r2SCAN meta-GGA run on trigonal BaSr2ZrSn2O9 (P3m1, no. 156) finished: energy of formation = -2.84 eV/atom
HSE06 hybrid DFT run on rhombohedral CdHg2Zn2O5 (R3m, no. 160) (remark: doubtful: it includes the strain energy of another functional's geometry) finished: energy of formation = -0.80 eV/atom
OFR2 run on triclinic MgZn4S4Te (P1, no. 1) (remark: doubtful: it includes the strain energy of another functional's geometry) finished: energy of formation = -0.90 eV/atom
vdW-DF-cx run on rhombohedral CaCdO2 (R-3m, no. 166) finished: energy of formation = -2.30 eV/atom
GGA-PBEsol run on tetragonal BaRhSi3 (I4mm, no. 107) finished: energy of formation = -0.62 eV/atom
SCAN run on ZnSiN2 (I-42d) (remark: doubtful: it includes the strain energy of another functional's geometry) finished: energy of formation = -0.99 eV/atom
rVV10 run on orthorhombic BiAsS3 (Pmn2_1, no. 31) finished: energy of formation = -0.33 eV/atom
LAK run on tetragonal Ru2InSn (P4/mmm, no. 123) finished: energy of formation = -0.08 eV/atom
WC run on CaAl2Si2O8 (P-3) (remark: doubtful: it includes the strain energy of another functional's geometry) finished: energy of formation = -2.99 eV/atom; vs experiment: CaAl2Si2O8 (P-1): formation enthalpy = -4227.9 kJ/mol (298 K)
PET-OMat-S (machine-learned potential) run on tetragonal CaAlGa3 (I-4m2, no. 119) finished: energy of formation = -0.34 eV/atom
r²SCAN+SOC run on orthorhombic Hf2TiN (Immm, no. 71) finished: energy of formation = -1.03 eV/atom
PET-OMAD-S (machine-learned potential) run on Ag2HgSiTe4 (I-42m) finished: energy of formation = -0.05 eV/atom
TM run on NaBaAgPbSe4 (I-4) (remark: doubtful: it includes the strain energy of another functional's geometry) finished: energy of formation = -0.83 eV/atom
DFT-LDA run on tetragonal ordered Co4Si0.5Ge0.5 (P4/m, no. 83) (remark: doubtful: it includes the strain energy of another functional's geometry) finished: energy of formation = -0.15 eV/atom
DFT-LDA run on monoclinic ordered MgBr0.5I1.5 (Pm, no. 6) finished: energy of formation = -1.51 eV/atom
r2SCAN meta-GGA run on orthorhombic Cd2HgSnS4 (Pmm2, no. 25) finished: energy of formation = -0.48 eV/atom
TM run on hexagonal YRuAl (P-62m, no. 189) finished: energy of formation = -0.48 eV/atom
GGA-PBEsol run on Sr2In2Si2PN5 (P1) finished: energy of formation = -0.69 eV/atom
GGA-PBEsol run on tetragonal ordered Sc0.5Al0.5N (P4mm, no. 99) finished: energy of formation = -1.59 eV/atom
r²SCAN+SOC run on hexagonal Ta6CN5 (P-6m2, no. 187) finished: energy of formation = -1.17 eV/atom
GGA-PBEsol run on orthorhombic CdP2 (Pna2_1, no. 33) finished: energy of formation = -0.11 eV/atom
AM05 run on AlLa2 (P4/mmm) finished: energy of formation = -0.20 eV/atom
GGA-PBEsol run on monoclinic K2MgGeSeS3 (Cm, no. 8) finished: energy of formation = -1.04 eV/atom
HSE06 hybrid DFT run on chalcopyrite CuGaTe2 finished: energy of formation = -0.43 eV/atom; vs experiment: formation enthalpy = -168.2 kJ/mol